DFT results

optB88-vdW//r²SCAN+rVV10 gives the reaction HfCp2Me2 → C12H15Hf* + H* (by C-H scission; HfCp2Me2 = bis(cyclopentadienyl)dimethylhafnium) at a full inhibitor layer of aniline (bound by aniline → C6H6N* + ½ H2; 1.9 per nm²) on Ru(0001) (clean surface) (lateral cell area: 1.57 nm²) (remark: not checked against measurements) a ΔE_TS (vs. separated reactants) of -0.31 eV, an activation barrier from the adsorbed state of 0.62 eV, a transition-state energy difference between the inhibited and uninhibited surfaces (inhibited − uninhibited, each at its best site) of 0.65 eV and a ΔE_r for forming the adsorbed products from the non-interacting reactants of -1.01 eV.
r²SCAN+rVV10 predicts that the reaction HfCl4 → HfCl3* + Cl* at a full inhibitor layer of phenylphosphonic acid (bound by PhPO3H2 → PC6H6O3* + ½ H2; 4.7 per nm²), less one molecule per cell, on bare Cu(111) (1.48 nm² cell) (remark: not checked against measurements; the inhibitors move aside, over an unknown barrier; the top may be a constrained point on the way into the layer) has a ΔE_TS (vs. separated reactants) of -0.31 eV and a transition-state energy difference between the inhibited and uninhibited surfaces (inhibited − uninhibited, each at its best site) of 0.80 eV.
r²SCAN+rVV10 predicts that the reaction [C4H9S]* + LaCp3 → C5H5* + [C4H9S]La(C5H5)2 (LaCp3 = tris(cyclopentadienyl)lanthanum) at a full inhibitor layer of butanethiol (bound by BuSH → C4H9S* + ½ H2; 6.1 per nm²) on bare W(110) (1.48 nm² cell) (remark: not checked against measurements; an inhibitor lifts off the surface, over an unknown barrier; from a constrained structure, not a true saddle) has a ΔE_TS (vs. separated reactants) of 7.05 eV and an activation barrier from the adsorbed state of 7.67 eV.
rev-vdW-DF2//r²SCAN+rVV10 predicts that the reaction O-H* + Hf(NMe2)4 → O-Hf(NMe2)3* + HNMe2 (Hf(NMe2)4 = tetrakis(dimethylamido)hafnium) at a full inhibitor layer of p-toluidine (bound by toluidine + OH* → C7H8N* + H2O; 4.2 per nm²) on amorphous HfO2 film surface with an areal OH density of 6.7/nm² (lateral cell area: 1.19 nm²) (remark: not checked against measurements; from a constrained structure, not a true saddle; one patch of a glass that a learned potential made) has a ΔE_TS (vs. separated reactants) of 5.48 eV, an activation barrier from the adsorbed state of 6.07 eV and a transition-state energy difference between the inhibited and uninhibited surfaces (inhibited − uninhibited, each at its best site) of 7.15 eV.
r²SCAN+rVV10 predicts that the reaction O-[C6H11]* + Ru(EtCp)2 → O-Ru(EtCp)* + [C6H11]EtCp (Ru(EtCp)2 = bis(ethylcyclopentadienyl)ruthenium) at a full inhibitor layer of 3-hexyne (bound by hexyne + H* → C6H11*; 3.1 per nm²), less one molecule per cell, on TiN(111) with θ(O) = 1 at the next N sites and θ(H) = 1/3 on top of the O (lateral cell area: 1.62 nm²) (remark: not checked against measurements; a surface atom is drawn up, over an unknown barrier; from a constrained structure, not a true saddle; other bonds change too) has a ΔE_TS (vs. separated reactants) of 4.88 eV and an activation barrier from the adsorbed state of 5.49 eV.
ωB97M-V//r²SCAN+rVV10 gives the reaction O-H* + MoO2Cl2 → O-MoO2Cl* + HCl at a full inhibitor layer of trimethoxy(phenyl)silane (bound by SiPh(OMe)3 + H* → SiC8H11O2* + CH4O; 1.8 per nm²) on amorphous Al2O3 film surface with an areal OH density of 7.2/nm² (lateral cell area: 1.11 nm²) (remark: not checked against measurements; one patch of a glass that a learned potential made; the slab has a lower form) a ΔE_TS (vs. separated reactants) of -0.11 eV, an activation barrier from the adsorbed state of 0.77 eV, a ΔE_r for forming the adsorbed products from the non-interacting reactants of -0.21 eV and an energy of the separated products relative to the separated reactants of -0.56 eV.
HSE06-D3(BJ)//r²SCAN+rVV10 gives the reaction Ru(EtCp)2 → RuC14H17* + H* (Ru(EtCp)2 = bis(ethylcyclopentadienyl)ruthenium) at a full inhibitor layer of butanethiol (bound by BuSH → C4H9S* + H*; 0.7 per nm²) on amorphous SiO2 dried to 1.4 free OH per nm², with strained Si atoms exposed (lateral cell area: 1.45 nm²) (remark: not checked against measurements; from a constrained structure, not a true saddle; one patch of a glass that a learned potential made; the slab has a lower form) a ΔE_TS (vs. separated reactants) of 1.05 eV and an activation barrier from the adsorbed state of 2.04 eV.